DFT results

When the (11-20) surface of SrAl2Sb2O7 [R32] is calculated with r2SCAN, the specific surface energy is 0.83 J/m².
We ran r2SCAN on Pt4AlGe3 [Pm] and found that its D_calc is 13.18 g/cm^3, its formation energy with respect to competing phases is -2 meV per atom, its cohesive energy of the solid is 5.38 eV per atom and its total density of states (TDOS) at E_F is 0.22 per eV per atom.
When HgGeSe [Imm2] is calculated with RPA on RPBE's orbitals, for r2SCAN+rVV10's lowest face, the surface energy in the random phase approximation is 0.25 J/m².
We ran r2SCAN on PtNi3Ge4 [P2_1/m] and found that its G is 68 GPa and its modulus of elasticity is 179 GPa.